First-principles data

Compound & Space group & Theory & ⟨d⟩ from the Sn site to its 4 NNs [angstrom] \\
\hline
monoclinic ordered Sn0.5Si0.5O2 & P2, monoclinic & r²SCAN & 1.925 \\